Formula  System  Method  Remark  ¹⁷O C_Q [MHz]  η_Q
a-InGaZnO₄ (low density, 5.53 g/cc)  O atom (bonded to 2 In and 1 Ga; 2.75 Å from the defect) at interstitial H (charge +1; as a hydroxyl; nearest metals Zn at 2.4 Å, In at 2.6 Å, In at 2.7 Å, Ga at 2.9 Å and In at 3.4 Å)  DFT-r2SCAN  such values missed their lab check; a learned potential made the glass; includes a lasting rearrangement of the glass  4.55  0.19